When the reaction [C6H6N]* + TiBr4 → Br* + [C6H6N]TiBr3 at a full inhibitor layer of aniline (bound by aniline → C6H6N* + ½ H2; 5.4 per nm²), less one molecule per cell, on bare Cu(111) surface (1.48 nm² slab cell, gas phase at 10 Pa) is calculated with transition-state theory on rev-vdW-DF2//r2SCAN+rVV10 (remark: not checked against measurements; a lower path may exist; from a constrained structure, not a true saddle; the top may be a constrained point on the way into the layer; with estimated vibrations), the Arrhenius activation energy for reaction from the adsorbed state (400 °C) is 1.59 eV, the log k (base 10, k in s⁻¹) for the surface reaction from the adsorbed state at 400 °C is 0.8 and the log10 of the reaction probability at 400 °C is -14.0.

We ran transition-state theory on r2SCAN+rVV10 on the reaction O-H* + Hf(OiPr)4 → O-Hf(OiPr)3* + iPrOH (Hf(OiPr)4 = tetraisopropoxohafnium) at a full inhibitor layer of (dimethylamino)trimethylsilane (bound by SiMe3(NMe2) + H* → SiC3H9* + C2H7N; 2.5 per nm²) on OH-terminated amorphous HfO2 (6.7 OH nm⁻²) (1.19 nm² slab cell, gas phase at 10 Pa) (remark: not checked against measurements; a surface atom is drawn up, over an unknown barrier; crowded by its periodic images; from a constrained structure, not a true saddle; one patch of a glass that a learned potential made; the top may be a constrained point on the way into the layer; with estimated vibrations) and found that its Arrhenius activation energy for reaction from the adsorbed state (250 °C) is 1.25 eV, its log₁₀ of the Arrhenius prefactor for the surface reaction starting from the adsorbed state, in s⁻¹, at 250 °C is 11.6 and its log k (base 10, k in s⁻¹) for the surface reaction from the adsorbed state at 250 °C is -0.4.

We ran transition-state theory on optB88-vdW//r2SCAN+rVV10 on the reaction RuO4 → RuO3* + O* at a full inhibitor layer of 3-hexyne (bound by hexyne → C6H9* + ½ H2; 3.2 per nm²) on bare Ru(0001) surface (1.57 nm² slab cell, gas phase at 10 Pa) (remark: not checked against measurements; from a constrained structure, not a true saddle; its electronic state is in doubt; the adsorbed precursor is ionized, so this holds only at about one per cell; the top may be a constrained point on the way into the layer; with estimated vibrations) and found that its Arrhenius activation energy for reaction from the adsorbed state (250 °C) is 0.20 eV.

When the reaction [C3H4F3S]* + HfCl4 → Cl* + [C3H4F3S]HfCl3 at a full inhibitor layer of CF3C2H4SH (bound by CF3C2H4SH → C3H4SF3* + ½ H2; 6.1 per nm²), less one molecule per cell, on bare W(110) surface (1.48 nm² slab cell, gas phase at 10 Pa) is calculated with transition-state theory on r2SCAN+rVV10 (remark: not checked against measurements; from a constrained structure, not a true saddle; the reference layer relaxed to a lower form; the top may be a constrained point on the way into the layer; with estimated vibrations), the Arrhenius activation energy for reaction from the adsorbed state (250 °C) is 1.67 eV, the log₁₀ of the Arrhenius prefactor for the surface reaction starting from the adsorbed state, in s⁻¹, at 250 °C is 11.6, the log k (base 10, k in s⁻¹) for the surface reaction from the adsorbed state at 250 °C is -4.4, the log10 of the rate constant of the reverse reaction in s⁻¹ at 250 °C is 0.8 and the log10 of the reaction probability at 250 °C is -18.3.

When the reaction Cl* + HfCp(NMe2)3 → NMe2* + Hf(C5H5)Cl(NMe2)2 (HfCp(NMe2)3 = (cyclopentadienyl)tris(dimethylamido)hafnium) on α-cristobalite SiO2(101) at a coverage of 4.9 Cl nm⁻² (1.63 nm² slab cell, gas phase at 10 Pa) is calculated with transition-state theory on r2SCAN+rVV10 (remark: this method missed its lab check on sticking probabilities; a lower path may exist), the Arrhenius activation energy for reaction from the adsorbed state (250 °C) is 0.88 eV, the log₁₀ of the Arrhenius prefactor for the surface reaction starting from the adsorbed state, in s⁻¹, at 250 °C is 10.4, the log k (base 10, k in s⁻¹) for the surface reaction from the adsorbed state at 250 °C is 1.9, the log10 of the rate constant of the reverse reaction in s⁻¹ at 250 °C is -5.7 and the log10 of the reaction probability at 250 °C is -11.5.

We ran transition-state theory on optB88-vdW//r2SCAN+rVV10 on the reaction Mo(cht)(CO)3 → Mo(cht)(CO)2* + CO* (Mo(cht)(CO)3 = tricarbonyl(cycloheptatriene)molybdenum) at a full inhibitor layer of acetylacetone (enol) (bound by Hacac → C5H7O2* + ½ H2; 3.4 per nm²) on bare TiN(100) (1.78 nm² cell, gas at 10 Pa) (remark: not checked against measurements; from a constrained structure, not a true saddle; its electronic state is in doubt; with estimated vibrations) and found that its Arrhenius activation energy for reaction from the adsorbed state (250 °C) is 4.33 eV and its log k (base 10, k in s⁻¹) for the surface reaction from the adsorbed state at 250 °C is -30.9.

We ran transition-state theory on optB88-vdW//r2SCAN+rVV10 on the reaction Ru(EtCp)* + H2 → RuH(EtCp)* + H* (with that H on an atom that held the fragment) on amorphous WO3 with 4.1 OH per nm² (a model of tungsten's native oxide), carrying the product of O-H* + Ru(EtCp)(NC4H4) → O-Ru(EtCp)* + pyrrole (1.46 nm² slab cell, gas phase at 10 Pa) (remark: not checked against measurements; includes a rearrangement of the surface; one patch of a glass that a learned potential made; the reference surface relaxed to a lower form) and found that its Arrhenius activation energy for reaction from the adsorbed state (250 °C) is 1.28 eV, its log k (base 10, k in s⁻¹) for the surface reaction from the adsorbed state at 250 °C is 0.8 and its log10(r_fwd / s⁻¹) per site at 250 °C, reverse reaction neglected is -6.5.

We ran transition-state theory on rev-vdW-DF2//r2SCAN+rVV10 on the reaction Ru(tmm)(CO)3 → C7H5O3Ru* + H* (by C-H scission; Ru(tmm)(CO)3 = tricarbonyl(trimethylenemethane)ruthenium) at a full inhibitor layer of (dimethylamino)trimethylsilane (bound by SiMe3(NMe2) → SiC5H14N* + ½ H2; 2.0 per nm²) on bare Rh(111) surface (0.99 nm² slab cell, gas phase at 10 Pa) (remark: not checked against measurements; its electronic state is in doubt; r2SCAN+rVV10's magnetism here may be an artefact; with estimated vibrations) and found that its Arrhenius activation energy for reaction from the adsorbed state (250 °C) is 1.00 eV, its log k (base 10, k in s⁻¹) for the surface reaction from the adsorbed state at 250 °C is 1.7, its log10 of the rate constant of the reverse reaction in s⁻¹ at 250 °C is 8.1 and its log10 of the reaction probability at 250 °C is -10.6.